Computed values

[r2SCAN with HSE06 band edges] WSrBa2O6 (C2/m, monoclinic), vacancy on the oxygen sublattice (V_O), on the 8j site with fractional coordinates 0.04, 0.27, 0.32 (remark: further charges may be stable): zero phonon line (hole capture at charge +1) = 3.43 eV, relaxation energy (hole capture at charge +1) = 0.89 eV, mean phonon energy (hole capture at charge +1) = 80 meV, lower bound on the Huang Rhys factor (hole capture at charge +1) = 11.1, classical barrier to nonradiative capture (hole capture at charge +1) = 1.83 eV, emission peak if radiative (hole capture at charge +1) = 2.55 eV
[r2SCAN+rVV10 with HSE06 band edges] ordered ZnTe0.25Se0.75 (P-43m, cubic), iron-for-zinc substitution (Fe_Zn): zero phonon line (electron capture at charge +1) = 1.55 eV, relaxation energy (electron capture at charge +1) = 0.17 eV, mean phonon energy (electron capture at charge +1) = 23 meV, lower bound on the Huang Rhys factor (electron capture at charge +1) = 7.3, classical barrier to nonradiative capture (electron capture at charge +1) = 2.80 eV, emission peak if radiative (electron capture at charge +1) = 1.38 eV
[r2SCAN+rVV10 with HSE06 band edges] RhGeTe3 (R-3), O on Te's site: zero phonon line (hole capture at charge -1) = 0.41 eV, relaxation energy (hole capture at charge -1) = 0.08 eV, emission peak if radiative (hole capture at charge -1) = 0.33 eV, emission width at 300 K (hole capture at charge -1) = 0.15 eV
[HSE06] rhombohedral barium metatitanate (R3m, rhombohedral), iron-for-barium substitution (Fe_Ba): zero phonon line (electron capture at charge +1) = 2.20 eV, relaxation energy (electron capture at charge +1) = 1.67 eV, mean phonon energy (electron capture at charge +1) = 69 meV, lower bound on the Huang Rhys factor (electron capture at charge +1) = 24.2, classical barrier to nonradiative capture (electron capture at charge +1) = 0.04 eV
[r2SCAN with HSE06 band edges] BeGeN2 (I-42d), Ge vacancy: zero phonon line (electron capture at charge -3) = 0.62 eV, relaxation energy (electron capture at charge -3) = 0.59 eV, mean phonon energy (electron capture at charge -3) = 87 meV, lower bound on the Huang Rhys factor (electron capture at charge -3) = 6.8, classical barrier to nonradiative capture (electron capture at charge -3) = 0.00 eV
[r2SCAN with HSE06 band edges] ZnGa2S4 (P-42m), S on Ga's site: zero phonon line (electron capture at charge 0) = 1.66 eV, relaxation energy (electron capture at charge 0) = 0.51 eV, mean phonon energy (electron capture at charge 0) = 35 meV, lower bound on the Huang Rhys factor (electron capture at charge 0) = 14.7, classical barrier to nonradiative capture (electron capture at charge 0) = 0.65 eV, emission peak if radiative (electron capture at charge 0) = 1.15 eV
[HSE06] Zr3GeO8 (I-42m, tetragonal), nickel-for-zirconium substitution (Ni_Zr), Wyck. 4d, x/a = 0, y/b = 0.5, z/c = 0.25 (remark: further charges may be stable): zero phonon line (electron capture at charge -1) = 3.96 eV, relaxation energy (electron capture at charge -1) = 1.18 eV, mean phonon energy (electron capture at charge -1) = 69 meV, lower bound on the Huang Rhys factor (electron capture at charge -1) = 17.0, classical barrier to nonradiative capture (electron capture at charge -1) = 1.64 eV, emission peak if radiative (electron capture at charge -1) = 2.78 eV
[r2SCAN with HSE06 band edges] InScY2S6 (R3, rhombohedral), tin-for-indium substitution (Sn_In): zero phonon line (hole capture at charge 0) = 1.72 eV, relaxation energy (hole capture at charge 0) = 0.44 eV, mean phonon energy (hole capture at charge 0) = 33 meV, lower bound on the Huang Rhys factor (hole capture at charge 0) = 13.1, classical barrier to nonradiative capture (hole capture at charge 0) = 0.94 eV, emission peak if radiative (hole capture at charge 0) = 1.28 eV
[r2SCAN with HSE06 band edges] Y3LuO6 (C2, monoclinic), vacancy on the lutetium sublattice (V_Lu), site at 0 0.5 0, multiplicity 2, Wyckoff letter a: zero phonon line (electron capture at charge -2) = 3.66 eV, relaxation energy (electron capture at charge -2) = 1.11 eV, mean phonon energy (electron capture at charge -2) = 47 meV, lower bound on the Huang Rhys factor (electron capture at charge -2) = 23.6, classical barrier to nonradiative capture (electron capture at charge -2) = 1.47 eV, emission peak if radiative (electron capture at charge -2) = 2.55 eV
[r2SCAN with HSE06 band edges] LiNbO3-type magnesium titanium trioxide (R3c, rhombohedral), native magnesium interstitial (Mg_i) (remark: further charges may be stable): zero phonon line (hole capture at charge +1) = 4.02 eV, relaxation energy (hole capture at charge +1) = 0.84 eV, mean phonon energy (hole capture at charge +1) = 88 meV, lower bound on the Huang Rhys factor (hole capture at charge +1) = 9.6, classical barrier to nonradiative capture (hole capture at charge +1) = 2.99 eV, emission peak if radiative (hole capture at charge +1) = 3.17 eV
[r2SCAN with HSE06 band edges] rhombohedral BiAlO3 (R3c), N on O's site: zero phonon line (electron capture at charge 0) = 2.53 eV, relaxation energy (electron capture at charge 0) = 0.84 eV, mean phonon energy (electron capture at charge 0) = 54 meV, lower bound on the Huang Rhys factor (electron capture at charge 0) = 15.5, classical barrier to nonradiative capture (electron capture at charge 0) = 0.86 eV, emission peak if radiative (electron capture at charge 0) = 1.69 eV
[r2SCAN with HSE06 band edges] ordered In0.25Ga0.75N (Cm, monoclinic), vacancy on the indium sublattice (V_In) (remark: further charges may be stable): zero phonon line (electron capture at charge +3) = 1.28 eV, relaxation energy (electron capture at charge +3) = 0.64 eV, mean phonon energy (electron capture at charge +3) = 71 meV, classical barrier to nonradiative capture (electron capture at charge +3) = 0.16 eV, emission peak if radiative (electron capture at charge +3) = 0.64 eV, emission width at 300 K (electron capture at charge +3) = 0.54 eV
[r2SCAN with HSE06 band edges] andalusite (Al2SiO5), native aluminum interstitial (Al_i) (remark: further charges may be stable): zero phonon line (hole capture at charge +1) = 3.58 eV, relaxation energy (hole capture at charge +1) = 1.62 eV, mean phonon energy (hole capture at charge +1) = 55 meV, lower bound on the Huang Rhys factor (hole capture at charge +1) = 29.7, classical barrier to nonradiative capture (hole capture at charge +1) = 0.59 eV, emission peak if radiative (hole capture at charge +1) = 1.96 eV
[r2SCAN+rVV10 with HSE06 band edges] BaSrGeS4 (P21/m), S vacancy, site 4f at 0.5 0.01 0.25 (remark: further charges may be stable; By its imaginary polar vibration the perfect crystal would distort at 0 K, and these numbers are for the undistorted form): zero phonon line (electron capture at charge +2) = 2.13 eV, relaxation energy (electron capture at charge +2) = 1.52 eV, mean phonon energy (electron capture at charge +2) = 18 meV, lower bound on the Huang Rhys factor (electron capture at charge +2) = 84.2, classical barrier to nonradiative capture (electron capture at charge +2) = 0.06 eV
[r2SCAN with HSE06 band edges] AlTlSiO4 (Pnma, orthorhombic), vacancy on the thallium sublattice (V_Tl) (remark: further charges may be stable): zero phonon line (electron capture at charge 0) = 3.53 eV, relaxation energy (electron capture at charge 0) = 1.28 eV, mean phonon energy (electron capture at charge 0) = 76 meV, classical barrier to nonradiative capture (electron capture at charge 0) = 0.99 eV, emission peak if radiative (electron capture at charge 0) = 2.25 eV, emission width at 300 K (electron capture at charge 0) = 0.77 eV
[r2SCAN with HSE06 band edges] Tb3ONSe2 (C2/m, monoclinic), magnesium-for-terbium substitution (Mg_Tb), Wyckoff position 4i (0.19, 0, 0.68) (remark: further charges may be stable): zero phonon line (electron capture at charge 0) = 2.36 eV, relaxation energy (electron capture at charge 0) = 0.53 eV, mean phonon energy (electron capture at charge 0) = 36 meV, lower bound on the Huang Rhys factor (electron capture at charge 0) = 14.5, classical barrier to nonradiative capture (electron capture at charge 0) = 1.59 eV, emission peak if radiative (electron capture at charge 0) = 1.83 eV
[r2SCAN with HSE06 band edges] Bi2Sr2O2Se3 (C2/m, monoclinic), vacancy on the bismuth sublattice (V_Bi) (remark: further charges may be stable): zero phonon line (electron capture at charge -2) = 1.02 eV, relaxation energy (electron capture at charge -2) = 0.65 eV, mean phonon energy (electron capture at charge -2) = 27 meV, lower bound on the Huang Rhys factor (electron capture at charge -2) = 24.3, classical barrier to nonradiative capture (electron capture at charge -2) = 0.05 eV
[r2SCAN+rVV10 with HSE06 band edges] InBiS3 (Pnma, orthorhombic), vacancy on the indium sublattice (V_In) (remark: further charges may be stable): zero phonon line (electron capture at charge -2) = 1.27 eV, relaxation energy (electron capture at charge -2) = 0.36 eV, mean phonon energy (electron capture at charge -2) = 27 meV, lower bound on the Huang Rhys factor (electron capture at charge -2) = 13.4, classical barrier to nonradiative capture (electron capture at charge -2) = 0.58 eV, emission peak if radiative (electron capture at charge -2) = 0.91 eV
[r2SCAN with HSE06 band edges] RTP (RTP), barium-for-rubidium substitution (Ba_Rb), site at 0.12 0.78 0.25, multiplicity 4, Wyckoff letter a (remark: further charges may be stable): zero phonon line (hole capture at charge 0) = 3.73 eV, relaxation energy (hole capture at charge 0) = 0.96 eV, mean phonon energy (hole capture at charge 0) = 97 meV, lower bound on the Huang Rhys factor (hole capture at charge 0) = 9.9, classical barrier to nonradiative capture (hole capture at charge 0) = 2.01 eV, emission peak if radiative (hole capture at charge 0) = 2.77 eV
[r2SCAN with HSE06 band edges] BaCu2SnS4 (barium copper tin sulfide) (P3121, trigonal), barium-on-copper antisite defect (Ba_Cu): zero phonon line (hole capture at charge -1) = 1.12 eV, relaxation energy (hole capture at charge -1) = 0.38 eV, emission peak if radiative (hole capture at charge -1) = 0.74 eV, emission width at 300 K (hole capture at charge -1) = 0.33 eV
[r2SCAN+rVV10 with HSE06 band edges] ordered InAs0.5P0.5 (I-42d, tetragonal), vacancy on the phosphorus sublattice (V_P) (remark: further charges may be stable): zero phonon line (hole capture at charge -1) = 0.63 eV, relaxation energy (hole capture at charge -1) = 0.20 eV, mean phonon energy (hole capture at charge -1) = 15 meV, lower bound on the Huang Rhys factor (hole capture at charge -1) = 13.6, classical barrier to nonradiative capture (hole capture at charge -1) = 0.23 eV, emission peak if radiative (hole capture at charge -1) = 0.43 eV
[r2SCAN with HSE06 band edges] Pt2TlSe3 (P-3m1, trigonal), fluorine-for-selenium substitution (F_Se): zero phonon line (electron capture at charge +1) = 0.70 eV, relaxation energy (electron capture at charge +1) = 0.15 eV, mean phonon energy (electron capture at charge +1) = 18 meV, lower bound on the Huang Rhys factor (electron capture at charge +1) = 8.2, classical barrier to nonradiative capture (electron capture at charge +1) = 0.50 eV, emission peak if radiative (electron capture at charge +1) = 0.55 eV
[r2SCAN+rVV10 with HSE06 band edges] PtS2 (platinum disulphide) (R-3m, rhombohedral), chlorine-for-sulfur substitution (Cl_S): zero phonon line (hole capture at charge 0) = 1.30 eV, relaxation energy (hole capture at charge 0) = 0.46 eV, mean phonon energy (hole capture at charge 0) = 25 meV, lower bound on the Huang Rhys factor (hole capture at charge 0) = 18.4, classical barrier to nonradiative capture (hole capture at charge 0) = 0.38 eV, emission peak if radiative (hole capture at charge 0) = 0.84 eV
[r2SCAN with HSE06 band edges] Sr3SbBO3 (P63/mmc, hexagonal), oxygen-on-antimony antisite defect (O_Sb): zero phonon line (electron capture at charge +1) = 1.50 eV, relaxation energy (electron capture at charge +1) = 0.69 eV, emission peak if radiative (electron capture at charge +1) = 0.80 eV, emission width at 300 K (electron capture at charge +1) = 0.48 eV